Simulation summary

r2SCAN-D4/SMD//B3LYP-D4 with no outer waters gives the aqueous conversion of [Mn(NH3)2(H2O)4]²⁺ (octahedral, sextet) to [Mn(NH3)2(H2O)3]²⁺ (trigonal bipyramidal, sextet) (balanced by liquid water) (remark: not checked against measurements) a standard Gibbs energy change at 25 °C of 15.1 kJ/mol.